Calculated properties

the reaction Ru(EtCp)(dmpd)* → Ru(cyclo[C(CHCH3)CHCHCHCH])(dmpd)* + H* on Ru(0001) precovered with 5.0 O per nm², 1.59 nm² cell, dmpd: 2,4-dimethylpentadienyl / harmonic transition-state theory on optB88-vdW//rev-vdW-DF2 (remark: the same calculation in rev-vdW-DF2 missed its lab check on clean surfaces' barriers; the barrier may be too high, as the path starts above the reactants' lowest state; any barrier to entering the layer is left out; may be too fast, as any rise to the separated fragments isn't counted) / log10 of the reaction probability per collision from the gas (300 °C, if the layer doesn't block it) 0.0
MoCl4* → MoCl3* + Cl* on Mo(110) already carrying 10.7 × 10¹⁴ H adatoms/cm², surface cell area 1.12 nm² / harmonic transition-state theory on RPBE//rev-vdW-DF2 (remark: may be too fast, as any rise to the separated fragments isn't counted) / log10 of the reaction probability per collision from the gas (300 °C, if the layer doesn't block it) 0.0